Calculated properties

| Formula | Case | Theory | Remark | Result |
|---|---|---|---|---|
| gaseous NbOF2⁻ | anion of: difluorooxoniobium | ωB97M-V//ωB97X-D3(BJ) | - | ground state multiplicity M 1 |
| gaseous Ni(CH3)Cl | - | ωB97M-V//ωB97X-D3(BJ) | - | multiplicity of the most stable spin state 3 |
| gaseous Ir(O2CH) | name: (formato)iridium | ωB97M-V//ωB97X-D3(BJ) | a ground state's spin is unsure | ground state multiplicity M 3 |
| gaseous FeOCl2⁺ | rearranged, cation of: dichlorooxoiron | ωB97M-V//ωB97X-D3(BJ) | - | ground state multiplicity M 6 |
| gaseous Ga(NMe2) | - | ωB97M-V//PBE0-D3(BJ) | - | electronic ground-state spin multiplicity 1 |
| gaseous Ti(OH)⁻ | anion of: hydroxotitanium | ωB97M-V//ωB97X-D3(BJ) | - | ground state multiplicity M 3 |
| gaseous AsI⁻ | anion of: arsenic monoiodide | ωB97M-V//ωB97X-D3(BJ) | - | ground state multiplicity M 2 |
| gaseous Sn(O)Me⁻ | anion of: methyloxotin | ωB97M-V//ωB97X-D3(BJ) | - | ground state multiplicity M 1 |
| gaseous MoS⁺ | cation of: molybdenum monosulfide | ωB97M-V//ωB97X-D3(BJ) | - | ground state multiplicity M 4 |
| gaseous Rh(Me-amd)⁺ | cation of: (N,N'-dimethylacetamidinato)rhodium | ωB97M-V//ωB97X-D3(BJ) | - | ground state multiplicity M 2 |
| gaseous AsOF2⁺ | cation of: difluorooxoarsenic | ωB97M-V//ωB97X-D3(BJ) | - | ground state multiplicity M 1 |
| gaseous NiS | name: nickel monosulfide | ωB97M-V//ωB97X-D3(BJ) | - | ground state multiplicity M 3 |
| gaseous MoCpMe(CO)3 | - | ωB97M-V//PBE0-D3(BJ) | - | electronic ground-state spin multiplicity 1 |
| gaseous WI⁻ | anion of: tungsten monoiodide | ωB97M-V//ωB97X-D3(BJ) | a ground state's spin is unsure | ground state multiplicity M 5 |
| gaseous TaCl3I⁻ | anion of: trichloroiodotantalum | ωB97M-V//ωB97X-D3(BJ) | - | ground state multiplicity M 3 |
| gaseous Mo(O)H2⁺ | cation of: dihydridooxomolybdenum | ωB97M-V//ωB97X-D3(BJ) | - | ground state multiplicity M 2 |